Simulation summary

Compound, Symmetry, Case, Functional, Remark, Result
IrAl, No. 123, -, OFR2, -, reflectance at 589 nm 45.68 %; refractive index at 589 nm 2.890; extinction coefficient at 589 nm 2.479; refractive index at 193 nm 2.598; extinction coefficient at 193 nm 1.347
MgZnGeSe4, I-4, -, GGA-PBEsol, -, shear modulus (Hill average) 15.19 GPa; Young's modulus (Hill average) 39.49 GPa; elastic constant C11 49.41 GPa; elastic constant C12 18.02 GPa; elastic constant C13 29.92 GPa
CrB-type tantalum monoboride, -, "(001) biaxial strain, ε_∥ = +1.6%, ε_⊥ = 0", WC, -, density of states within about 0.2 eV of the Fermi level 0.228 states/eV per atom; mean Fermi velocity 6.266 10⁵ m/s
ZrAuCl6, No. 2, "(010) biaxial strain, ε_∥ = -3%, ε_⊥ = 0", HSE06+D3(BJ), -, calculated band gap 0.00 eV
MoIn4, No. 229, -, DFT-LDA, -, energy of formation 0.00 eV/atom
KSbSe2, No. 15, in the KSbS2 lattice, r²SCAN, -, mean distance to the nearest neighbour 2.726 Å; mean distance from the Se site to its 2 nearest neighbours 2.703 Å
Cd5Se4Te, No. 166, -, PET-MAD-S 1.6 (machine-learned potential), -, volume 23.9 Å³/atom
HfCuSi2, No. 129, "(001) biaxial strain, ε = -2.4%", r²SCAN, without LO-TO splitting, top optical phonon 374 cm-1
LuBi3O4Br4, No. 107, -, rVV10, -, energy of formation -1.79 eV/atom
Ti2VW, No. 225, -, GGA-PBEsol, -, net moment 0.50 μB/atom
strontium pyrophosphate, No. 12, applied [001]–[010] shear of +2.25%, r2SCAN+D4, -, energy relative to the unstrained cell 0.674 meV/atom; shear stress 0.659 GPa
BaCaZn2Al2, P-3m1, -, GGA-PBEsol, -, volume 24.3 Å³/atom